Calculated properties

RbCa2Th2Ti4VO16 (P-1)
functional: r2SCAN meta-GGA
largest atomic moment: 1.37 μB
magnetisation: 0.00 T
lead of parallel spins over the best other order: -10 meV per magnetic atom

Er3O3SeCl (R-3m)
functional: vdW-DF-cx
remark: 4f moments left out
net moment: 0.00 μB per atom

Ba3Y2Si3O12(211) slab (Ia-3d)
functional: r2SCAN meta-GGA
remark: may be polar
surface energy: 1.38 J/m²

CaAl2SiN4 (P3121)
functional: r2SCAN meta-GGA
volume: 11.1 Å³ per atom

CsGaS2-mC16 (C2/c)
functional: evGW0
calculated band gap: 5.39 eV

Cd3GeAs2S2 (P-4m2), (001) surface
functional: r2SCAN meta-GGA
surface energy: 0.57 J/m²

Zr2SnGeSbTe (P4mm)
functional: r2SCAN meta-GGA
mean surface energy of the equilibrium shape: 0.53 J/m²
share of the equilibrium shape on its main form of face: 63 %
flatness of the equilibrium shape: 3.46
elongation of the equilibrium shape: 1
sphericity of the equilibrium shape: 0.72
formation energy of a 5 nm particle: -0.572 eV per atom

PrC12Br2 (Pmm2)
functional: r2SCAN+rVV10
remark: 4f moments left out
net moment: 0.00 μB per atom

Hf3ZrO8 (P1), (11-1) surface
functional: r2SCAN meta-GGA
surface energy: 1.44 J/m²

Cs4Nb4Mo3O14 (P-6)
functional: HSE06 hybrid DFT
calculated least direct gap: 2.14 eV

strontium orthostannate (Sr2SnO4) (Cmce), manganese-for-tin substitution (MnSn)
functional: r2SCAN, against HSE06's band edges
defect's donor level, below the conduction-band bottom: 3.82 eV
depth of Mn's deepest level: 1.37 eV
defect's acceptor level, above the valence-band top: 3.24 eV

Na4RuPt6Bi6 (Im-3m)
functional: r2SCAN+rVV10
net moment: 0.00 μB per atom

TlSbSi2S6 (C2/c)
functional: a fit to the RPA's screening (on r2SCAN's bands)
inverse range of the screening: 1.17 Å⁻¹

Sm18Si4As17 (R-3m)
functional: r2SCAN meta-GGA
volume: 25.7 Å³ per atom

Ag2HgSiTeSe3 (Cm)
functional: r2SCAN+rVV10
volume: 26.4 Å³ per atom

ThPa2Te9 (P21/c)
functional: optB86b-vdW
density: 7.57 g/cm³
energy above competing phases: 1 meV/atom
states at Fermi level: 0.26 per eV per atom

antifluorite-type rubidium oxide
functional: HSE06+D3
calculated band gap: 2.93 eV

MgNiIn2 (Cmcm), (010) surface
functional: RPBE
adsorption energy of H by RPBE: 0.22 eV
adsorption energy of S by RPBE: -1.55 eV
adsorption energy of H less that of S by RPBE: 1.77 eV

HfSnSeS2 (Pnma)
functional: r2SCAN+rVV10
volume: 24.6 Å³ per atom

SnGe17As2 (R3m)
functional: r2SCAN+rVV10
density: 5.38 g/cm³
energy above competing phases: 13 meV/atom
cohesive energy: 3.93 eV/atom

TiMo6S14Br12 (R-3m)
functional: HSE06 hybrid DFT
calculated band gap: 2.47 eV

Ta8Hg2Zn2C7 (P-3m1)
functional: r2SCAN meta-GGA
volume: 13.1 Å³ per atom

Ru2MnSn(114) slab (I4/mmm)
functional: RPBE
adsorption energy of O by RPBE: -0.12 eV
adsorption energy of N by RPBE: -0.59 eV
adsorption energy of N less that of O by RPBE: -0.47 eV

Ge3SiO8 (P-421m)
functional: r2SCAN meta-GGA
density: 5.81 g/cm³
energy above competing phases: 49 meV/atom
cohesive energy: 5.32 eV/atom

Li4Ge(C6H4O2N)(C6H4O3N)3·4H2O (P1)
functional: r2SCAN+D4
energy of formation: -0.52 eV per atom

Ag3TaTe3Se (R3m), donors: 5, acceptors: 5, bias: 0.3
functional: Kwant, on bands from HSE06 with spin-orbit coupling
remark: or less, for an indirect gap, without phonons
tunnelling current at a reverse bias of 0.3 V: -6 log₁₀ of A/cm²
peak forward tunnelling current: -6 log₁₀ of A/cm²

Cu2HgSiSe4 (I-42m)
functional: HSE06 hybrid DFT
calculated least direct gap: 0.93 eV
calculated band gap with spin-orbit coupling: 0.87 eV

IrSi3As3 (Cm), interstitial H
functional: r2SCAN, against HSE06's band edges
defect's donor level, below the conduction-band bottom: 0.51 eV
defect's acceptor level, above the valence-band top: 1.03 eV
defect's deepest level, from the nearer band edge: 0.51 eV
formation energy of interstitial H⁺ at the valence-band top: 0.84 eV

copper(II) chromate (CuCrO4) (C2/c)
functional: r2SCAN+U+rVV10
shear modulus: 40 GPa
Young's modulus: 98 GPa

YAuO2 (R-3m)
functional: r2SCAN meta-GGA
bulk modulus: 125 GPa

Ta2Ru2SnTe(111) slab (I-42d)
functional: r2SCAN meta-GGA
remark: may be polar
surface energy: 2.08 J/m²

NaSrCu2ScTiS6 (P21), (10-1) surface, against: TiO2
functional: r2SCAN meta-GGA
semilocal ionisation energy: 4.41 eV
semilocal electron affinity: 3.97 eV